First-principles data

According to rev-vdW-DF2, the band of the Si-O stretch of OH bonded to Hf and Si (one mode per cell) at the reacting site after the step Hf-O-H* + GaMe3 → Hf-O-GaMe2* + CH4 (earlier: HfCl4 binds at O-H and loses Cl as HCl, then H2O replaces the grafted group's Cl with OH, releasing HCl (three times)) on α-cristobalite SiO₂(101) slab bearing 4.9 single silanols (≡Si-OH) per square nanometer of surface (simulation cell of 1.6 nm²) (remark: not checked against measurements; the product may have lower forms) has an infrared band strength per cell for out-of-plane polarisation of 31 km/mol.
At the r2SCAN+rVV10 level, the band of the bend of SiH bonded to three Si (2 modes per cell) beside the reacting site before the step SnH4(g) → SnH3* + H* (at two bonded surface atoms (bare Si and bare Si)) on Si(110) surface with all other sites capped by H (simulation cell of 1.3 nm²) (remark: not checked against measurements) shows an infrared band strength per cell for out-of-plane polarisation of 1.2 km/mol.